Calculated properties

H-passivated diamond(110), neutral P atom on C's site, 1.07 nm² slab cell by r2SCAN+rVV10 (remark: a carrier lies partly on the slab's underside) → net Bader charge on the P atom in the outermost atomic layer 1.87 e, Bader charge of the P atom (in the top atomic layer, without that site's H) 1.67 e